We ran HSE06 on monoclinic thallium indium sulfide TlIn$_3$S$_5$ in C2/m and found that its net moment is 0.00 μB/atom.